DFT results

When Ge2 Mo1 Pd1 (P2_1) is calculated with GGA-PBEsol, the mean distance from the Mo site to its 13 nearest neighbours is 2.833 Å.